[HSE06 on r²SCAN geometries] low-density a-InGaZnO4 model with ρ = 5.53 g·cm⁻³, O atom (bonded to 3 In; 3.87 Å from the defect) at an O vacancy (charge 0; the missing O was bonded to 2 Ga and 3 Zn; nearest metals Zn at 1.7 Å, Ga at 1.7 Å, Ga at 2.3 Å, Zn at 2.4 Å and Zn at 2.5 Å) (remark: such values missed their lab check; a learned potential made the glass): quadrupole coupling C_Q of ¹⁷O = 5.36 MHz
[rev-vdW-DF2] the reaction CH3CH2CH3* → CH3CHCH3* + H* on Si-terminated C49-TiSi2(021) (axes a < c < b) (remark: not checked against measurements): reaction energy (each species adsorbed separately) = -0.37 eV